Within r2SCAN, wurtzite GaN with Lu on 4.17% of the cation sites (stress-free, one quasi-random Ga46Lu2N48 cell) (remark: not checked against measurements) is found to have an ε11^S (static, ⊥ c) of 9.76 and a κ33 (static, fixed strain) of 10.85. Within PBEsol, wurtzite AlN with hafnium substituted on 6.25% of cation sites and a compensating cation-vacancy concentration of 2.08% of cation sites (film orientation (0001), -3% biaxial strain, Al44Hf3N48 simulation cell, one quasi-random structure) (remark: not checked against measurements) is found to have an ε11^S (static, ⊥ c) of 8.54 and a κ33 (static, fixed strain) of 10.14. wurtzite Al0.83Sc0.17N with 8.33% Y on the cation sublattice (unstressed, disorder represented by a single Al36Sc8Y4N48 quasirandom cell) was studied in LDA, where its ε11^S (static, ⊥ c) equals 9.62 and its κ33 (static, fixed strain) equals 12.73. Within PBEsol, wurtzite GaN with 50% Sc on the cation sublattice (film orientation (0001), -2% biaxial strain, Ga24Sc24N48 simulation cell, one quasi-random structure) (remark: not checked against measurements) is found to have an ε11^S (static, ⊥ c) of 11.42 and a κ33 (static, fixed strain) of 14.23. wurtzite Al0.75Sc0.25N with hafnium substituted on 6.25% of cation sites and a compensating cation-vacancy concentration of 2.08% of cation sites (film orientation (0001), +1% biaxial strain, Al32Sc12Hf3N48 simulation cell, one quasi-random structure) was studied in PBEsol (remark: not checked against measurements), where its ε11^S (static, ⊥ c) equals 10.16 and its κ33 (static, fixed strain) equals 17.09. Within PBEsol, wz-AlN:Ca,Si with 8.33% Ca and 8.33% Si as percentages of all cation sites (film orientation (0001), -3% biaxial strain, Al40Ca4Si4N48 simulation cell, one quasi-random structure) (remark: not checked against measurements) is found to have an ε11^S (static, ⊥ c) of 8.52 and a κ33 (static, fixed strain) of 10.23. Within r²SCAN+rVV10, wz-AlN:Mg,Ti with 8.33% Mg and 8.33% Ti as percentages of all cation sites (film orientation (0001), 0% biaxial strain, Al40Mg4Ti4N48 simulation cell, one quasi-random structure) (remark: not checked against measurements) is found to have an ε11^S (static, ⊥ c) of 8.55 and a κ33 (static, fixed strain) of 10.92. wurtzite ZnO with 66.7% Mg on the cation sublattice (film orientation (0001), +1% biaxial strain, Mg32Zn16O48 simulation cell, one quasi-random structure) was studied in LDA (remark: not checked against measurements), where its ε11^S (static, ⊥ c) equals 6.44 and its κ33 (static, fixed strain) equals 7.99. Within r2SCAN, wurtzite Al0.67Sc0.33N with 16.7% La on the cation sublattice (film orientation (0001), 0% biaxial strain, Al24Sc16La8N48 simulation cell, one quasi-random structure) (remark: not checked against measurements) is found to have an ε11^S (static, ⊥ c) of 13.49 and a κ33 (static, fixed strain) of 16.84. Within r2SCAN, wurtzite GaN with 8.33% B on the cation sublattice (film orientation (0001), +3% biaxial strain, Ga44B4N48 simulation cell, one quasi-random structure) (remark: not checked against measurements) is found to have an ε11^S (static, ⊥ c) of 11.14 and a κ33 (static, fixed strain) of 11.21. wurtzite AlN with 8.33% Lu on the cation sublattice (film orientation (0001), 0% biaxial strain, Al44Lu4N48 simulation cell, one quasi-random structure) was studied in PBEsol (remark: not checked against measurements), where its ε11^S (static, ⊥ c) equals 8.70 and its κ33 (static, fixed strain) equals 10.60. w-Al0.67Sc0.33N with 4.17% of the anion sites occupied by C and 4.17% by O (unstressed, disorder represented by a single Al32Sc16C2N44O2 quasirandom cell) was studied in r2SCAN, where its ε11^S (static, ⊥ c) equals 9.61 and its κ33 (static, fixed strain) equals 14.09. Within r²SCAN+rVV10, wurtzite BeO with 50% Zn on the cation sublattice (unstressed, disorder represented by a single Be24Zn24O48 quasirandom cell) (remark: not checked against measurements) is found to have an ε11^S (static, ⊥ c) of 8.49, a κ33 (static, fixed strain) of 9.27, an electronic dielectric constant in the basal plane of 3.54 and an electronic contribution-only relative permittivity ε∞,33, 3 ∥ c of 3.62. ZnO (wurtzite, P6_3mc) ((0001) film, εxx = εyy = -2%) was studied in r²SCAN+rVV10 (remark: not checked against measurements), where its ε11^S (static, ⊥ c) equals 8.47 and its κ33 (static, fixed strain) equals 9.11. Within r²SCAN+rVV10, wurtzite AlN co-doped with Si on 8.33% of cation sites and C on 8.33% of anion sites (unstressed, disorder represented by a single Al44Si4C4N44 quasirandom cell) is found to have an ε11^S (static, ⊥ c) of 8.08 and a κ33 (static, fixed strain) of 9.65. wurtzite GaN with 8.33% Sc on the cation sublattice (film orientation (0001), +2% biaxial strain, Ga44Sc4N48 simulation cell, one quasi-random structure) was studied in PBEsol (remark: not checked against measurements), where its ε11^S (static, ⊥ c) equals 11.05 and its κ33 (static, fixed strain) equals 12.30. wz-AlN:Mg,Hf with 8.33% Mg and 8.33% Hf as percentages of all cation sites (film orientation (0001), -3% biaxial strain, Al40Mg4Hf4N48 simulation cell, one quasi-random structure) was studied in r2SCAN (remark: not checked against measurements), where its ε11^S (static, ⊥ c) equals 8.01 and its κ33 (static, fixed strain) equals 9.99. Within r²SCAN+rVV10, wz-AlN:Li,Si with 12.5% Li and 25% Si as percentages of all cation sites (unstressed, disorder represented by a single Al30Si12Li6N48 quasirandom cell) is found to have an ε11^S (static, ⊥ c) of 8.24 and a κ33 (static, fixed strain) of 9.58. wurtzite Al0.67Sc0.33N with 8.33% In on the cation sublattice (unstressed, disorder represented by a single Al28Sc16In4N48 quasirandom cell) was studied in r²SCAN+rVV10, where its ε11^S (static, ⊥ c) equals 9.71 and its κ33 (static, fixed strain) equals 13.00. wurtzite GaN with germanium substituted on 12.5% of cation sites and a compensating cation-vacancy concentration of 4.17% of cation sites (unstressed, disorder represented by a single Ga40Ge6N48 quasirandom cell) was studied in r²SCAN+rVV10 (remark: not checked against measurements), where its ε11^S (static, ⊥ c) equals 9.77 and its κ33 (static, fixed strain) equals 10.78. Within r2SCAN, wurtzite AlN with 41.7% Sc on the cation sublattice (film orientation (0001), -1% biaxial strain, Al28Sc20N48 simulation cell, one quasi-random structure) (remark: not checked against measurements) is found to have an ε11^S (static, ⊥ c) of 9.71 and a κ33 (static, fixed strain) of 12.95. Within r2SCAN, wurtzite Al0.75Sc0.25N with 8.33% Ga on the cation sublattice (film orientation (0001), +2% biaxial strain, Al32Sc12Ga4N48 simulation cell, one quasi-random structure) (remark: not checked against measurements) is found to have an ε11^S (static, ⊥ c) of 9.59 and a κ33 (static, fixed strain) of 13.31. Within LDA, wurtzite AlN with silicon substituted on 6.25% of cation sites and a compensating cation-vacancy concentration of 2.08% of cation sites (film orientation (0001), +3% biaxial strain, Al44Si3N48 simulation cell, one quasi-random structure) (remark: not checked against measurements) is found to have an ε11^S (static, ⊥ c) of 8.79 and a κ33 (static, fixed strain) of 10.57. Within r²SCAN+rVV10, wurtzite GaN with germanium substituted on 18.8% of cation sites and a compensating cation-vacancy concentration of 6.25% of cation sites (unstressed, disorder represented by a single Ga36Ge9N48 quasirandom cell) (remark: not checked against measurements) is found to have an ε11^S (static, ⊥ c) of 9.74 and a κ33 (static, fixed strain) of 10.81. wurtzite Al0.67Sc0.33N with 6.25% Ca on the cation sublattice compensated by V_N on 2.08% of N sites (unstressed, disorder represented by a single Al29Sc16Ca3N47 quasirandom cell) was studied in PBEsol, where its ε11^S (static, ⊥ c) equals 10.74 and its κ33 (static, fixed strain) equals 15.05. wurtzite AlN with Ca on 12.5% of the cation sites and Si on 12.5% of the cation sites (stress-free, one quasi-random Al36Ca6Si6N48 cell) was studied in LDA, where its ε11^S (static, ⊥ c) equals 9.17 and its κ33 (static, fixed strain) equals 10.34. Within r2SCAN, wurtzite Al0.75Sc0.25N co-doped with Zn on 2.08% of cation sites and O on 2.08% of anion sites (unstressed, disorder represented by a single Al35Sc12ZnN47O quasirandom cell) is found to have an ε11^S (static, ⊥ c) of 9.16 and a κ33 (static, fixed strain) of 11.95. wurtzite AlN co-doped with Hf on 8.33% of cation sites and C on 8.33% of anion sites (unstressed, disorder represented by a single Al44Hf4C4N44 quasirandom cell) was studied in HSE06, where its ε11^S (static, ⊥ c) equals 8.55 and its κ33 (static, fixed strain) equals 13.07. Within PBEsol, wurtzite AlN with 33.3% Gd on the cation sublattice (film orientation (0001), -2% biaxial strain, Al32Gd16N48 simulation cell, one quasi-random structure) (remark: not checked against measurements) is found to have an ε11^S (static, ⊥ c) of 11.43 and a κ33 (static, fixed strain) of 13.40. Within HSE06, wurtzite ZnO with 33.3% Be on the cation sublattice (unstressed, disorder represented by a single Zn32Be16O48 quasirandom cell) (remark: not checked against measurements) is found to have an ε11^S (static, ⊥ c) of 8.40 and a κ33 (static, fixed strain) of 10.14. Within PBEsol, wurtzite ZnO with Cd on 25% of the cation sites (stress-free, one quasi-random Zn36Cd12O48 cell) (remark: not checked against measurements; the gap is narrow, which makes responses unsure) is found to have an ε11^S (static, ⊥ c) of 12.02 and a κ33 (static, fixed strain) of 12.63. wurtzite GaN with Zn on 16.7% of the cation sites and Hf on 16.7% of the cation sites ((0001) film at +2% biaxial strain, one quasi-random Ga32Zn8Hf8N48 cell) was studied in r2SCAN (remark: not checked against measurements), where its ε11^S (static, ⊥ c) equals 11.41 and its κ33 (static, fixed strain) equals 15.02.